Simulation summary

With ωB97M-V with measured sublimation enthalpies, we obtain for the reaction Ir(acac)(CO)2(g) + B2H6(g) → Ir(s) + 3/2 C2H4(g) + 4 CO(g) + 1/2 H2(g) + 2 BH3(g) (acac: acetylacetonate) (remark: this method missed its lab check) a ΔHr at 298 K of 4.82 eV.

Calculations on the reaction W((CH3)3CN)2(N(CH3)2)2(g) + 12 H2O(g) → W(s) + 12 CO(g) + 27 H2(g) + 2 N2(g) with ωB97M-V with measured sublimation enthalpies (remark: this method missed its lab check) yield a ΔHr at 298 K of 18.71 eV.

Calculations on the reaction Ti(N(CH3)2)3Cp(g) + 2 SiH3CH3(g) → TiSi2(s) + 3 CH3NCH2(g) + 7/3 CH3CCH(g) + 16/3 H2(g) with ωB97M(2) with measured sublimation enthalpies and rev-vdW-DF2's formation energy of the solid (remark: the same calculation in ωB97M-V missed its lab check) yield a ΔHr at 298 K of 7.73 eV.